Computed values

r2SCAN meta-GGA predicts that hexagonal Ti2Te [P6_3/mmc] (using the Pt2Te cell parameters) has a lowest Γ-point phonon frequency excluding acoustic modes (imaginary reported as negative) of 82.61 1/cm.
DFT (PBEsol) gives triclinic InTlSr2Br5Cl [P1] a lowest Γ-point phonon frequency excluding acoustic modes (imaginary reported as negative) of 33.21 1/cm, a mean high-frequency relative permittivity of 3.578 and a direction-averaged n(0) of 1.892.
r2SCAN meta-GGA predicts that hexagonal mercury sulfide [P6_3mc] has a lowest Γ-point phonon frequency excluding acoustic modes (imaginary reported as negative) of 13.70 1/cm.
PET-MAD-S 1.6 (machine-learned potential) predicts that tetragonal PdLa2Mg2 [I4/mmm] (+3% (001) biaxial strain) has a lowest Γ-point phonon frequency excluding acoustic modes (imaginary reported as negative) of 33.85 1/cm.
HSE06 hybrid DFT gives orthorhombic CuAuNi2 [Cmmm] (remark: doubtful) a lowest Γ-point phonon frequency excluding acoustic modes (imaginary reported as negative) of 80.43 1/cm.
PET-OMAD-S (machine-learned potential) gives tetragonal AlZnSc2 [P4/mmm] (+1% (110) biaxial strain) a lowest Γ-point phonon frequency excluding acoustic modes (imaginary reported as negative) of 157.1 1/cm.
MACE-MPA-0 (machine-learned potential) gives AuGeTe4 [C2/m] (-2.4% biaxial strain in the (010) plane) a lowest Γ-point phonon frequency excluding acoustic modes (imaginary reported as negative) of -44.16 1/cm.
rVV10 predicts that low-pressure magnesium boron nitride (ε_biax = +1.5% in the (0001) plane, all other strains zero) has a lowest Γ-point phonon frequency excluding acoustic modes (imaginary reported as negative) of 54.15 1/cm.
DFT-LDA predicts that 1T-hafnium disulfide has a lowest Γ-point phonon frequency excluding acoustic modes (imaginary reported as negative) of 154.5 1/cm.
SevenNet-0+D3(BJ) (machine-learned potential) gives LiLaSn2O6 [R3] a lowest Γ-point phonon frequency excluding acoustic modes (imaginary reported as negative) of 95.57 1/cm.
DFT (PBEsol) gives monoclinic CdMg5S6 [C2/m] a lowest Γ-point phonon frequency excluding acoustic modes (imaginary reported as negative) of 99.56 1/cm, a direction-averaged lattice contribution to the thermal conductivity at 300 K of 4.702 W m⁻¹ K⁻¹ and an isotopically pure lattice thermal conductivity κ_pure at 300 K, averaged over x, y and z of 4.758 W m⁻¹ K⁻¹.
r2SCAN meta-GGA predicts that Al2SnSe [I-42d] has a lowest Γ-point phonon frequency excluding acoustic modes (imaginary reported as negative) of 71.40 1/cm, a mean high-frequency relative permittivity of 11.13 and a direction-averaged n(0) of 3.336.
HSE06+D3 predicts that monoclinic In2Br4ICl [Cm] has a lowest Γ-point phonon frequency excluding acoustic modes (imaginary reported as negative) of 49.74 1/cm.
rVV10 gives Si2STe3 [Cm] a lowest Γ-point phonon frequency excluding acoustic modes (imaginary reported as negative) of 48.79 1/cm.
PET-OMAD-S (machine-learned potential) gives orthorhombic AlNiPtCo2Si [I2_12_12_1] (-0.5% (100) biaxial strain) a lowest Γ-point phonon frequency excluding acoustic modes (imaginary reported as negative) of 84.67 1/cm.
SevenNet-l3i5 (machine-learned potential) gives trigonal GaInPAs [P3m1] a lowest Γ-point phonon frequency excluding acoustic modes (imaginary reported as negative) of 69.90 1/cm.
DFT (PBEsol) gives trigonal GaIn2N3 [P-3m1] (ε_[0001] = +1.5%, uniaxial) a lowest Γ-point phonon frequency excluding acoustic modes (imaginary reported as negative) of 101.7 1/cm.
PET-OMat-S (machine-learned potential) gives wurtz-stannite ZnAg2SiS4 a lowest Γ-point phonon frequency excluding acoustic modes (imaginary reported as negative) of 35.36 1/cm.
r2SCAN+D3(BJ) gives rhombohedral Li2CsAsBr6 [R-3] a lowest Γ-point phonon frequency excluding acoustic modes (imaginary reported as negative) of 34.13 1/cm, a mean high-frequency relative permittivity of 3.330, a direction-averaged n(0) of 1.825 and a signed birefringence (n_ε − n_ω) of -0.215.
MACE-MPA-0 (machine-learned potential) gives monoclinic InAgAu4 [C2/m] a lowest Γ-point phonon frequency excluding acoustic modes (imaginary reported as negative) of 47.95 1/cm.
DFT (PBEsol) predicts that B-tantalum pentoxide (-1.5% (001) biaxial strain) has a lowest Γ-point phonon frequency excluding acoustic modes (imaginary reported as negative) of 79.92 1/cm, a mean high-frequency relative permittivity of 5.647 and a direction-averaged n(0) of 2.376. Experiment gives unstrained Ta2O5 (phase not stated) an electronic permittivity of 4.84 (from refractive index squared) and a refractive index of 2.24 (single crystal, at 514.5 nm).
r2SCAN meta-GGA gives Co2PdAl3 [P4/mmm] a lowest Γ-point phonon frequency excluding acoustic modes (imaginary reported as negative) of 103.5 1/cm.
rVV10 predicts that WHfS4 [P-6m2] has a lowest Γ-point phonon frequency excluding acoustic modes (imaginary reported as negative) of 19.89 1/cm.
r2SCAN meta-GGA predicts that orthorhombic Ga3V2Ti [Cmmm] has a lowest Γ-point phonon frequency excluding acoustic modes (imaginary reported as negative) of 174.2 1/cm.